First-principles data

compound  symmetry  functional  result
Ba3PdIn2  C2/c  r2SCAN meta-GGA  mean Bader effective charge QB of Ba 1.11 e; mean Bader effective charge QB of Pd -1.31 e; mean Bader effective charge QB of In -1.01 e
KMgPu2Cl8  P2/m  HSE06 hybrid DFT  theoretical Eg^dir 0.10 eV
BaNiPtIn2  P4/nmm  r2SCAN meta-GGA  maximum ρλ over the transport axes 34.3 ×10⁻¹⁶ Ω m²
Y3BiSe6  P21/m  r²SCAN+rVV10  effective mass of electrons 1.10 m₀